transition-state theory on optB88-vdW//r2SCAN+rVV10 (no better than guessing on published processes) run on clean Ru(0001) compared with amorphous HfO₂ with an OH density of 6.7 nm⁻², initial uptake of tetrakis(dimethylamido)hafnium after the inhibitor iodoethane (100 Pa; a full layer wherever it stays), precursor pressure at the surface 10 Pa (remark: r2SCAN+rVV10 missed its lab check on sticking probabilities; first steps on ideal surfaces, not a film's selectivity; one patch of a glass that a learned potential made; this approach missed its lab check on selectivity; uptake on HfO2 may be too high; uptake on Ru(0001) may be too high) finished: log10 of the uptake rate ratio of Ru(0001) to HfO₂ at 150 °C = -6.7, log10 of the uptake rate ratio of Ru(0001) to HfO₂ at 250 °C = -7.4